DFT results

When the band of the rock of CH3 bonded to C (the 2nd highest in wavenumber of 5 such; 2 modes per cell) at the reacting site after the step SiH3(NiPr2) → SiH3* + NiPr2* on pristine Ru(0001) (1.0 nm² cell) is calculated with GGA-PBEsol (remark: not checked against measurements; the product may have lower forms), the infrared intensity (per cell, field normal to the surface) is 0.2 km/mol. When the band of the bend of OH bonded to Ga (mixed with the Mo-O stretch of OH bonded to Mo; one mode per cell) at the reacting site after the step O-MoO2Cl* + H2O → O-MoO2(OH)* + HCl (earlier: MoO2Cl2 binds at O-H and loses Cl as HCl) on amorphous InGaZnO$_{4}$ surface with 6.9 OH groups per nm² (1.2 nm² cell) is calculated with r2SCAN+rVV10 (remark: not checked against measurements; one small patch, and a learned potential made the glass; the product may have lower forms), the infrared intensity (per cell, field normal to the surface) is 5.3 km/mol. We ran r2SCAN+rVV10 on the Ru_3 cluster on α-cristobalite SiO$_{2}$(101) (4.9 NH$_{2}$/nm²) (unreacted with the surface) (remark: this method missed its lab check; may include a change of the surface itself; rests on an intact structure that is metastable against reacting with the surface; the surface is metastable, as it has a lower form) and found that its energy of the heaped or upright form less the flat-lying form is -0.03 eV. We ran r²SCAN on a free-standing 1.47 nm thick (0001) film of Ta$_{2}$N (P-3m1, No. 164) (9 atomic layers, both faces Ta-terminated and cut 1.26 Å above the next N layer) and found that its relaxed interlayer spacing (layers 1 and 2 from the top) is 1.234 Å, its relaxed interlayer spacing (layers 2 and 3 from the top) is 1.230 Å and its relaxed interlayer spacing (layers 3 and 4 from the top) is 2.361 Å.